First-principles data

With WC, we obtain for LaRhAuGa₂ [P4/nmm] (remark: doubtful: it includes the strain energy of another functional's geometry) a formation energy of -0.71 eV per atom.
Calculations on VWMoMn [P42/mmc] with GGA-PBEsol yield a formation energy of -0.08 eV per atom.
With r²SCAN, we obtain for W₂FePt₉ [P4/mmm] a formation energy of -0.18 eV per atom.
Calculations on MoRh₈ [I4/mmm] with AM05 (remark: doubtful: it includes the strain energy of another functional's geometry) yield a formation energy of -0.12 eV per atom.
Calculations on Ta5V2 [R-3m] with PET-OMat-S (machine-learned potential) yield a formation energy of 0.04 eV per atom.
With PET-OMat-S (machine-learned potential), we obtain for ordered Y₂In₀.₅Ga₀.₅N [P6̄m2] a formation energy of -1.09 eV per atom.
Calculations on SnHg₃S₄ [P4̄3m] with MACE-MPA-0 (machine-learned potential) yield a formation energy of -0.13 eV per atom.
With SevenNet-l3i5 (machine-learned potential), we obtain for GdScCu₄ [Pnnm] a formation energy of -0.24 eV per atom.
With GGA-PBEsol, we obtain for RuCu₃Al₄ [Cmmm] a formation energy of -0.37 eV per atom.
Calculations on Fe2Si8As3P5 [P1] (P1 order with 53% unlike pairs) with HSE yield a formation energy of -0.16 eV per atom.
Calculations on IrCoSi [P4/nmm] with r²SCAN yield a formation energy of -0.35 eV per atom.
With mBEEF, we obtain for TiPtSe₂Te₂ [Cm] (remark: doubtful: it includes the strain energy of another functional's geometry) a formation energy of -0.70 eV per atom.
With r²SCAN, we obtain for Mn2FeGa [F-43m] (remark: doubtful) a formation energy of 0.04 eV per atom.
Calculations on TiFeSb [P6₃mc] with DFT-LDA (remark: doubtful: it includes the strain energy of another functional's geometry) yield a formation energy of -0.42 eV per atom.
Calculations on Zr₃Ti₃Sn₂Pb [P6̄2m] with PET-OMat-S (machine-learned potential) yield a formation energy of -0.33 eV per atom.
Calculations on Sb2AlP2As [I4/mmm] with HSE (remark: doubtful: it includes the strain energy of another functional's geometry) yield a formation energy of 0.04 eV per atom.